Calculated properties

MEAM (force field) run on V8Ni in I4/mmm, no. 139 finished: cell volume per atom = 13.3 Å³ per atom